adsorbate-free Co (0001) facet, surface Co atom (bonded to 9 Co, and to Si of the adsorbate; level with the adsorbate-free surface's top heavy atom) beside the adsorbed product of the step SiH3(NiPr2) → SiH3* + NiPr2*, coverage = 1.19/nm2 by PBEsol ΔSCF on r²SCAN+rVV10 geometries (remark: its lab check passed, but had no case like this; its calibration, in a metal, may not carry over; the product may have lower forms; about the mean of a spin-split line) -> binding energy of the Co 2p3/2 photoemission line (zero at the Fermi level, calibrated using one measured line) 778.28 eV